| crystal | system | functional | remark | result |
|---|---|---|---|---|
| gas-phase reaction SiI3OH → SiI2O + HI | - | r²SCAN-D4//PBE0-D3(BJ) | not checked against measurements | 298 K enthalpy of reaction 236.5 kJ mol⁻¹ |
| the gas-phase reaction Ir(C5Me5)(chd) → Ir(chd) + C5Me5 | chd: 1,3-cyclohexadiene | a collision-limit estimate on r²SCAN-D4//PBE0-D3(BJ) | not checked against measurements | log10 of the upper limit to the high-pressure-limit rate constant (s⁻¹) at 200 °C -31.5; log10 of the upper limit to the high-pressure-limit rate constant (s⁻¹) at 300 °C -22.2; log10 of the upper limit to the high-pressure-limit rate constant (s⁻¹) at 400 °C -15.7 |